Formula  Symmetry  System  Functional  Average volume per atom [Å3/atom]
Na$_2$CdCl$_4$  Cmmm  -  DFT-PBEsol  24.8
Pd2CuSn4  R-3m  at 1 GPa  DFT-r2SCAN  20.6